Simulation summary

Compound, Space group, Case, Functional, Remark, Density of states within about 0.2 eV of the Fermi level [states/eV per atom]
LaRuAsO, "P4/nmm, No. 129", "(100) facet, 8.2 Å film", DFT-LDA, -, 0.476
Sc4Pt2Ag, "R-3m, No. 166", "(10-11) facet, 11.8 Å film", r²SCAN, -, 0.769
IrRhAl4, -, "(010) slab, about 7 Å thick (on the ordered crystal's own axes), with Pt for the outermost Al", GGA-PBEsol, -, 0.868
Nb3Rh, Fm-3m, "(110) surface, 4.5 Å film", BEEF-vdW, -, 0.900
MgAgCu2, "I-4m2, No. 119", "(100) facet, 7.7 Å film", HSE, doubtful, 0.267
BaInP, -, "(100) film, about 8 Å thick (on the ordered crystal's own axes)", GGA-PBEsol, doubtful, 0.349
MoAlSb, -, "(100) slab, about 9 Å thick, with Tl for the outermost Al", GGA-PBEsol, -, 0.726
Y3C2, "P-3m1, No. 164", "(11-20) facet, 5.4 Å film", SG4, -, 0.769
Ti3ZnAl, "Cmcm, No. 63", -, r²SCAN, -, 0.930
TiTaPtAl3, Amm2, "(010) surface, 11.6 Å film", r2SCAN+SOC, -, 0.548
BiSb2Te4, "R-3m, No. 166", -, r²SCAN, doubtful, 0.473
RbKPt2O4, "Amm2, No. 38", "(010) facet, 4.7 Å film", GGA-PBEsol, -, 0.513